{"formula": "the reaction CC(O)CO* → CCO* + CO* on Ir(100)", "xc": "harmonic transition-state theory on optB88-vdW//rev-vdW-DF2", "remark": "the same calculation in rev-vdW-DF2 missed its lab check on barriers", "log10 of the forward rate constant in s⁻¹ (200 °C)": 12.1, "log10 of the forward rate constant in s⁻¹ (300 °C)": 12.4, "log10 of the forward rate constant in s⁻¹ (400 °C)": 12.5, "log10 of the backward rate constant in s⁻¹ (300 °C, per site at unit coverages)": -2.8}
{"formula": "surface step Ru(acac)3* → Ru(CH3C(O)CHC(CH2)O)(acac)2* + H* on a slab of Ru(10-15) carrying 5.9 preadsorbed NH per nm²", "case": "1.69 nm² cell, acac: acetylacetonate", "xc": "harmonic transition-state theory on optB88-vdW//rev-vdW-DF2", "remark": "the same calculation in rev-vdW-DF2 missed its lab check on clean surfaces' barriers; the layer rearranges into a higher form than its reference, and a lower one may exist; the search may have missed a lower arrangement of the layer; may be too fast, as any rise to the separated fragments isn't counted", "log10 of the forward rate constant in s⁻¹ (200 °C)": 6.9, "log10 of the forward rate constant in s⁻¹ (300 °C)": 7.9, "log10 of the forward rate constant in s⁻¹ (400 °C)": 8.6, "log10 of the reaction probability per collision from the gas (300 °C, if the layer doesn't block it)": 0.0}